First-principles data

At the PET-OMAD-S (machine-learned potential) level, BaSr2S3 (space group P-3m1) shows a single-crystal elastic constant C44 of 38.46 GPa, a ν_VRH of 0.245, a polycrystalline longitudinal sound velocity of 4.645 km/s, a vt (polycrystal) of 2.700 km/s and a θD^el of 292.7 K.
At the SevenNet-l3i5 (machine-learned potential) level, Ag5Si (space group P-62m) shows a single-crystal elastic constant C44 of 4.04 GPa, a ν_VRH of 0.454, a polycrystalline longitudinal sound velocity of 3.393 km/s, a vt (polycrystal) of 0.981 km/s and a θD^el of 128.3 K.
According to MACE-MPA-0+D3(BJ) (machine-learned potential), Ca3Sb2S4Te2 (space group R-3m) has a single-crystal elastic constant C44 of 30.04 GPa and a ν_VRH of 0.252.
According to PET-OMAD-S (machine-learned potential), SrSn2Se3 (space group P-3m1) has a single-crystal elastic constant C44 of 43.04 GPa, a ν_VRH of 0.273, a polycrystalline longitudinal sound velocity of 3.843 km/s, a vt (polycrystal) of 2.146 km/s and a θD^el of 234.8 K.
At the PET-OMat-S (machine-learned potential) level, HfPd2Mn (space group I4/mmm) shows a single-crystal elastic constant C44 of 76.39 GPa, a ν_VRH of 0.292, a polycrystalline longitudinal sound velocity of 3.890 km/s, a vt (polycrystal) of 2.106 km/s and a θD^el of 277.1 K.
At the MACE-MPA-0 (machine-learned potential) level, Au2HgSnTe4 (space group I-42m) shows a single-crystal elastic constant C44 of 12.04 GPa, a ν_VRH of 0.392, a polycrystalline longitudinal sound velocity of 2.631 km/s, a vt (polycrystal) of 1.109 km/s and a θD^el of 114.6 K.
According to DFT-PBEsol, LiNi7 (space group Fm-3m) has a single-crystal elastic constant C44 of 139.5 GPa, a largest local magnetic moment (spin contribution) of 0.575 μ_B, a ν_VRH of 0.288, a polycrystalline longitudinal sound velocity of 6.187 km/s, a vt (polycrystal) of 3.373 km/s and a θD^el of 514.4 K.
According to PET-MAD-S 1.6 (machine-learned potential), YTi2N3 (space group I4/mmm) has a single-crystal elastic constant C44 of 136.0 GPa, a ν_VRH of 0.207, a polycrystalline longitudinal sound velocity of 8.435 km/s, a vt (polycrystal) of 5.128 km/s and a θD^el of 751.5 K.
At the PET-OMat-S (machine-learned potential) level, Hf2TiRh3 (space group P4/mmm) shows a single-crystal elastic constant C44 of 48.71 GPa, a ν_VRH of 0.392, a polycrystalline longitudinal sound velocity of 4.434 km/s, a vt (polycrystal) of 1.872 km/s and a θD^el of 247.2 K.
At the BEEF-vdW level, Ca4Zr3PbO12 (space group Im-3m) shows a single-crystal elastic constant C44 of 57.14 GPa, a ν_VRH of 0.281, a polycrystalline longitudinal sound velocity of 7.115 km/s, a vt (polycrystal) of 3.930 km/s and a θD^el of 534.3 K.
At the DFT-PBEsol level, InGa4Al3Sb8 (space group R3m) shows a single-crystal elastic constant C44 of 25.08 GPa, a ν_VRH of 0.268, a Vickers hardness (empirical model) of 4.202 GPa, a polycrystalline longitudinal sound velocity of 4.149 km/s, a vt (polycrystal) of 2.337 km/s and a θD^el of 250.5 K.
At the DFT-PBEsol level, In2Ga2PSb3 (space group P3m1) shows a single-crystal elastic constant C44 of 21.14 GPa, a ν_VRH of 0.285, a Vickers hardness (empirical model) of 3.852 GPa, a polycrystalline longitudinal sound velocity of 3.949 km/s, a vt (polycrystal) of 2.165 km/s and a θD^el of 233.4 K.